HSE06 gives AgAuSn intermetallic (I4mm, #107) (remark: doubtful: it includes the strain energy of another functional's geometry) an E_form of -0.04 eV atom⁻¹.

HSE06 gives ordered VMo₀.₇₅W₀.₂₅ (Fmmm, #69) an E_form of -0.10 eV atom⁻¹.

AM05 predicts that the titanium hafnium molybdenum carbide TiHfMoC₃ (Imm2, #44) has an E_form of -0.63 eV atom⁻¹.

HSE06 predicts that the niobium molybdenum boride NbMoB₂ (Amm2, #38) has an E_form of -0.75 eV atom⁻¹.

PBEsol predicts that AgSn2 (I4/mcm) has an E_form of -0.03 eV atom⁻¹.

r²SCAN predicts that L21 InNi₂Sc has an E_form of -0.47 eV atom⁻¹.

r2SCAN+D3(BJ)-ATM predicts that the rubidium scandium chloride RbSc₂Cl₇ (Cmmm, #65) has an E_form of -2.41 eV atom⁻¹.

PBEsol gives SnSi₅C₆ (Pmm2, #25) an E_form of -0.05 eV atom⁻¹.

PET-OMat-S (machine-learned potential) gives TiVGe (I4/mmm) an E_form of -0.57 eV atom⁻¹.

PET-OMAD-S (machine-learned potential) gives La2PtPb3 (Imm2) an E_form of -0.51 eV atom⁻¹.

r2SCAN+rVV10 predicts that ordered W₀.₅Mo₀.₅O₂ (R3m, #160) has an E_form of -2.08 eV atom⁻¹.

PBEsol predicts that V2NbC2 (C2/c) has an E_form of -0.56 eV atom⁻¹.

PBEsol predicts that WPt2Se4Te2 (C2/m) (remark: doubtful: it includes the strain energy of another functional's geometry) has an E_form of -0.10 eV atom⁻¹.

PBEsol predicts that the cesium vanadium bromide CsVBr₆ (C2/m, #12) has an E_form of -1.09 eV atom⁻¹.

PET-OMAD-S (machine-learned potential) gives ordered In₂S₂.₅Te₀.₅ (C2/m, #12) an E_form of -0.39 eV atom⁻¹.

vdW-DF2 predicts that the vanadium niobium oxide VNbO₅ (P4/nmm, #129) has an E_form of -2.74 eV atom⁻¹.

r2SCAN+D4 gives B2AsSb (R3m) (remark: doubtful: it includes the strain energy of another functional's geometry) an E_form of 0.17 eV atom⁻¹.

PBEsol gives Pt4Pd6LiCu (I4/mmm) an E_form of -0.10 eV atom⁻¹.

rSCAN predicts that Pb₃ZnMg₂Se₃Te₃ (P31m, #157) (remark: doubtful: it includes the strain energy of another functional's geometry) has an E_form of -0.75 eV atom⁻¹.

PET-OMAD-S (machine-learned potential) predicts that SnCdSTe (Pmm2, #25) has an E_form of -0.35 eV atom⁻¹.

PET-OMAD-S (machine-learned potential) predicts that ordered TaW₀.₅Mo₀.₅C₂ (P3m1, #156) has an E_form of -0.22 eV atom⁻¹.

optPBE-vdW predicts that RhCu intermetallic (Amm2, #38) has an E_form of 0.08 eV atom⁻¹.

LDA gives the potassium lanthanum tin oxide KLaSn₂O₆ (Imm2, #44) (remark: doubtful: it includes the strain energy of another functional's geometry) an E_form of -2.46 eV atom⁻¹.

HSE06 gives PbSi₃CGe₃ (Pmm2, #25) an E_form of 0.31 eV atom⁻¹.

HSE06 predicts that PtNi₂Al₃ intermetallic (P4/mmm, #123) (remark: doubtful: it includes the strain energy of another functional's geometry) has an E_form of -0.84 eV atom⁻¹.

rSCAN predicts that Ga₃BN₂P₂ (P4̄m2, #115) (remark: doubtful: it includes the strain energy of another functional's geometry) has an E_form of -0.36 eV atom⁻¹.

PET-OMat-S (machine-learned potential) gives ordered AgBTeS₀.₅Se₀.₅ (C2, #5) an E_form of 0.02 eV atom⁻¹.

r2SCAN+D3(BJ)-ATM gives the gallium vanadium oxide GaVO₄ (Cmcm, #63) an E_form of -2.34 eV atom⁻¹.

PBEsol gives ordered Hf₀.₅Ti₀.₅Ta₂ (F4̄3m, #216) an E_form of 0.19 eV atom⁻¹.

PBEsol predicts that CsRbLi4I6 (C2/m) has an E_form of -1.47 eV atom⁻¹.

GAM gives Ba₂KSbO₅ (Immm, #71) (remark: doubtful: it includes the strain energy of another functional's geometry) an E_form of -1.88 eV atom⁻¹.

HSE06 gives PdPtIn₂ intermetallic (Fm3̄m, #225) an E_form of -0.68 eV atom⁻¹.